First-principles data

| Formula | Space group | System | Theory | Remark | Result |
|---|---|---|---|---|---|
| 4H-SiC | - | complex of a Si-on-C antisite and an O interstitial (Si_C–Oᵢ), 4H polytype, charge +1, spin 1/2, on the quasi-cubic site of C, about C1 symmetry, nucleus: C with 4 Si at 1.86 to 1.90 Å, 3.08 Å from the atom with the most spin, mean of 2 alike | DD-PBE0 on HSE06 geometries | this charge is never the stable one | isotropic ¹³C hyperfine coupling constant 12.3 MHz; anisotropic ¹³C HFC A_aniso (A∥ = A_iso + 2A_aniso) 2.85 MHz; spin density integrated over the atom's Voronoi cell 0.028 electrons |
| a-InGaZnO₄ cooled at a rate of 270 × 10¹² K/s | - | O atom (neighbours Ga at 1.86 Å (which has 4 O), Zn at 2.06 Å (5 O), In at 2.22 Å (6 O)), defect-free, melt-quenched sample 7, broadened by 1 eV, energy scale aligned to the experimental peak of ZnO | LAK with a full core hole on r²SCAN geometries | such values missed their lab check; a learned potential made the glass | O K-edge absorption onset at a cross section of 0.25 Mb 531.74 eV; centroid energy of the O K-edge absorption spectrum between 528 and 548 eV 538.13 eV; X-ray absorption peak energy Ep (O K edge, 1st of 4 peaks) 534.2 eV; O K-edge absorption peak energy (2nd of 4 peaks) 538.1 eV; O K-edge absorption peak energy (3rd of 4 peaks) 541.0 eV; oxygen K-edge absorption peak energy (4th of 4 peaks) 544.3 eV |
| monoclinic ZrO₂ | P2₁/c, no. 14 | complex of a substitutional Si impurity at the Zr site and a substitutional Si impurity at the Zr site (SiZr–SiZr), charge 0, C1 symmetry, local vibrational mode: the 2nd highest of 3 | r2SCAN | - | fractional contribution to the mode's kinetic energy from the defect silicon atom whose nearest oxygen neighbour is closer 0.37; KE(O)/KE(mode) for O at 1.65 Å from defect Si (higher ratio of 2 such atoms) 0.21; fractional contribution to the kinetic energy of the mode from one oxygen atom located 1.67 Å from the defect silicon 0.21; fractional contribution to the kinetic energy of the mode from one oxygen atom located 1.66 Å from the defect silicon 0.06; KE(O)/KE(mode) for O at 1.65 Å from defect Si (lower ratio of 2 such atoms) 0.04; fractional contribution to the kinetic energy of the mode from one oxygen atom located 1.76 Å from the defect silicon 0.02 |
| AlH(CH3)2 adsorbed on Al-terminated RuAl(100) precovered with 1.9 chd per nm² | - | 1.61 nm² cell, chd: 1,3-cyclohexadiene | rev-vdW-DF2 | this method missed its lab check on clean surfaces; the clean surface's cell may differ in width | change in adsorbate binding energy from the clean surface (positive = weakened, negative = strengthened) -0.07 eV |
| monoclinic HfO₂ | - | complex of a substitutional Ba impurity at the Hf site and a substitutional Ti impurity at the Hf site (BaHf–TiHf), charge -3, spin 1/2, about C1 symmetry, nucleus: Hf with 7 O at 2.03 to 2.26 Å, 3.34 Å from the atom with the most spin | DD-PBE0 on HSE06 geometries | - | spin density integrated over the atom's Voronoi cell 0.004 electrons |
| a-SiO₂-coated a-InGaZnO₄ | - | Ga vacancy with added 2 H (charge +1; 2.1 Å into the amorphous InGaZnO4 from the interface; nearest its centre are H at 1.0 Å, H at 1.2 Å and O at 1.7 Å) in a stack | PBEsol on HSE06 geometries | atoms' shifts narrowly missed their lab check; one small model of the interface; includes a wider rearrangement of the stack; an unsure alignment; atoms move off their sites | defect-induced In 3d core-level binding-energy shift without final-state effects, for an individual atom 2.8 Å from the defect centre 0.21 eV; defect-induced Zn 2p core-level binding-energy shift without final-state effects, for an individual atom 2.8 Å from the defect centre 0.59 eV; initial-state O 1s core-level shift (CLS) in binding energy due to the defect for a single atom at 3.2 Å from its centre (lower in value of 2 inequivalent sites there) 0.01 eV; change in O 1s binding energy on introducing the defect (initial-state model, single atom, higher in value of 2 kinds of site 3.2 Å from the defect centre) 1.04 eV; defect-induced Ga 2p core-level binding-energy shift without final-state effects, for an individual atom 3.3 Å from the defect centre 0.16 eV; defect-induced O 1s core-level binding-energy shift without final-state effects, for an individual atom 3.5 Å from the defect centre 2.06 eV |
| bare Ir(111) substrate | - | ordered monolayer of the carboxylic acid C12H24O2 (R-COOH → RCOO* + ½ H2, R = undecyl), 3.93 × 10¹⁴ molecules/cm², 1 per cell | rev-vdW-DF2 | - | number of gauche defects in the chains 0 per cell; avg. no. of bonds to substrate 2 per molecule; average distance from the adsorbate's O to the surface Ir atoms it is bonded to 2.12 angstrom |
| amorphous gallium-zinc oxide (1:1 Ga:Zn) | - | O atom (of a hydroxyl; neighbours Ga at 1.88 Å (which has 5 O), Zn at 2.02 Å (4 O); H at 0.994 Å; 0.99 Å from the defect) at interstitial H (charge +1; as a hydroxyl; nearest metals Zn at 2.2 Å, Ga at 2.3 Å, Zn at 2.4 Å, Zn at 2.6 Å and Ga at 2.6 Å) | LAK with a full core hole on r²SCAN geometries | such values missed their lab check; a learned potential made the glass | oxygen K-edge absorption threshold shift ΔE relative to the same atom in the absence of the defect 1.97 eV; shift in the center of gravity of the O K-edge absorption relative to the same atom without the defect 0.88 eV |